Calculated properties

When YSi (yttrium monosilicide) (space group No. 63) (0.2 at% Si above stoichiometry) is calculated with PBEsol + transition-state theory with r2SCAN vibrations (remark: the same calculation in r2SCAN missed its lab check on diffusion in compounds; a lower path may exist), the activation energy for net-transport (not tracer) diffusion of Y along the b axis at 300 °C is 2.38 eV, the log10 of the mass-transport (non-tracer) diffusion coefficient of Y along the b axis in cm²/s at 100 °C is -37.3, the log10 of the mass-transport (non-tracer) diffusion coefficient of Y along the b axis in cm²/s at 300 °C is -26.1 and the log10 of the mass-transport (non-tracer) diffusion coefficient of Y along the b axis in cm²/s at 400 °C is -22.9.

We ran PBE0-D3(BJ)//ωB97X-D3(BJ) on the gas-phase dissociative electron attachment e⁻ + Ru(CO)4(PMe3) → Ru(CO)4⁻ + PMe3 (remark: not checked against measurements) and found that its 0 K thermochemical threshold energy is 0.09 eV.

We ran optB88-vdW//rev-vdW-DF2 on C₂H₂ adsorbed on Si-precovered Rh(111) with 15.9 Si atoms per nm² (surface cell area 1.01 nm²) (remark: the same calculation in rev-vdW-DF2 missed its lab check on clean surfaces) and found that its ΔE_ads (negative for stable adsorption) is -1.97 eV and its change in E_ads with respect to the pristine surface (positive = less strongly bound) is 0.75 eV.

We ran optB88-vdW//r2SCAN+rVV10 on the reaction O-H* + Ru(EtCp)2 → O-Ru(EtCp)* + EtCpH (Ru(EtCp)2 = bis(ethylcyclopentadienyl)ruthenium) on amorphous Ta₂O₅ with 4.7 OH/nm² (1.27 nm² supercell) (remark: not checked against measurements; one patch of a glass that a learned potential made; the slab has a lower form) and found that its reaction energy from the separated reactants to the adsorbed products is -0.39 eV, its net reaction energy with reactants and products at infinite separation is 0.63 eV and its E_des of the gaseous product is 1.02 eV.

When an In atom (bonded to 6 O; 3.62 Å from the defect) at an O vacancy holding two H (charge +2; as one H on metal and a hydroxyl; the missing O was bonded to 2 In and 2 Zn; nearest metals In at 1.9 Å, In at 2.1 Å, Zn at 2.4 Å, Zn at 3.1 Å and Ga at 3.6 Å) in low-density a-InGaZnO₄ model with ρ = 5.53 g·cm⁻³ is calculated with r2SCAN meta-GGA (remark: not checked against measurements; a learned potential made the glass; without the cell's charged background, about 0.2 eV higher per unit of positive charge; with the core hole its sign may differ), the initial-state In 1s core-level binding energy shift relative to the In average in the defect-free film is 0.03 eV and the In 1s binding energy shift without final-state effects, relative to the same atom in the absence of the defect is 0.27 eV.

When atomic P adsorbate on the Al₃Ta(110) surface with Al termination is calculated with r2SCAN+rVV10//rev-vdW-DF2 (remark: the same calculation in rev-vdW-DF2 missed its lab check), the E_f (vs. PH₃(g), H₂(g)) is -0.85 eV.

We ran DD-RSH-CAM on the point defect Fe_B in h-boron nitride (remark: this method missed its lab check on levels) and found that its zero-phonon energy for hole capture at a centre of charge -1 is 4.71 eV, its relaxation energy for hole capture in charge state -1 is 0.54 eV, its average vibrational quantum for hole capture by a center of charge -1 is 123 meV, its Huang–Rhys factor (lower bound) for hole capture in the -1 charge state is 4.4, its classical energy barrier for hole capture by multiphonon emission at charge -1 is 7.96 eV and its free-to-bound emission peak (radiative hole capture, initial q = -1) is 4.16 eV.

We ran rev-vdW-DF2 on the reaction Al(C2H5)2I* → Al(C2H5)2* + I* on Al/Sc-terminated Al3Sc(111) (remark: this method puts whole depositions too far uphill; an adsorbate has partly split) and found that its reaction energy for separately adsorbed reactants and products is -0.05 eV.

We ran RPBE//rev-vdW-DF2 on Hf4Al3 (space group P6/mmm) and found that its Δ_fH at T = 298 K within the harmonic approximation is -0.385 eV atom⁻¹.

When a single added Al atom in borophosphosilicate glass of composition B:P:Si = 3:2:14 (net charge 0, mean of the cells) is calculated with r2SCAN meta-GGA (remark: the glass is a bond-switching model), the Q_Bader(Al) at the initial minimum of the migration path is 2.59 e, the N↑ − N↓ in the initial state of migration is 1 μ_B, the nearest-neighbour distance of Al in the initial state of migration is 1.71 Å and the elastic strain energy of the glass network at the start of migration is 10.02 eV.

We ran r2SCAN ΔSCF on r2SCAN+rVV10 geometries on a surface Ti atom (bonded to 8 Si, and to N of the adsorbate; 0.1 Å below the adsorbate-free surface's top heavy atom) beside adsorbed atomic N on pristine (001) facet of C54-type TiSi₂ (surface coverage 0.64 nm⁻²) (remark: its lab check passed, but had no case like this; the thin slab distorts; the surface is metastable, as it has a lower form) and found that its Ti 2p3/2 core-level shift with respect to the substrate line is 0.52 eV, its Ti 2p3/2 CLS in the initial-state approximation, relative to the substrate peak is 0.91 eV and its core-hole screening contribution to the Ti 2p3/2 BE shift relative to the substrate signal is -0.39 eV.

When SiF₂I_ad → SiF₂_ad + I_ad on RhSi(011) (MnP-type, Si-terminated, axes b < a < c) is calculated with RPBE//rev-vdW-DF2 (remark: not checked against measurements), the reaction energy for separately adsorbed reactants and products is -0.30 eV.

When an In atom (bonded to 5 O at 2.08 to 2.27 Å) in amorphous InGaZnO_x (In/Ga/Zn molar ratio 3/1/2) (defect-free quenched configuration #7) is calculated with LAK on r2SCAN geometries (remark: such values missed their lab check, which had only other elements; a learned potential made the glass), the QCC C_Q for In-115 is -203 MHz.

We ran rev-vdW-DF2//r2SCAN+rVV10 on the etch step (*Si)2(*SiH)SiH + Cl2(g) → (*Si)(*SiH)SiHCl + *SiCl (Cl2 breaking the Si-Si back bond) on H-terminated Si(100)-(2×1), one H per dimer atom (1.18 nm² surface cell) (remark: not checked against measurements; other bonds change too) and found that its reaction energy ΔE_r from the isolated reactants to the product is -2.02 eV.

When an Zn atom occupying an W site in amorphous WN (average over sites) is calculated with r2SCAN meta-GGA (remark: a learned potential made the glass), the electrons lost by Zn according to Bader charge analysis is 0.91 e, the QTAIM atomic volume of Zn is 10.3 Å³, the local moment on the Zn atom is 0.0 μ_B and the distance between Zn and the closest atom is 2.01 Å.

We ran B3LYP-D4/C-PCM on the intermediate in the aqueous cleavage of the B-O bond of B(OH)2-OPO(OH)2 (a cluster model of borophosphosilicate glass) by HF2⁻ (3 further explicit waters, etchant at 1 mol/L, associative path; at this point: adduct) and found that its interatomic distance r(B-O) for the bond to the departing group is 1.489 Å, its length of the new B-F bond is 1.430 Å and its angle between the newly bound group and the leaving group at the reaction center is 109 degrees.